First-principles data

r2SCAN predicts that Ta3WC3 in R3m has a lattice constant a of 3.086 Å and a lattice constant c of 30.57 Å. HSE06 gives the rubidium strontium tin telluride Rb₂SrSnTe₄ in I4̄2m a lattice constant a of 8.923 Å, a lattice constant c of 8.077 Å, a density of 4.585 g/cm³, a mean distance to the nearest neighbour of 3.063 Å and a shortest distance between two atoms of 2.775 Å.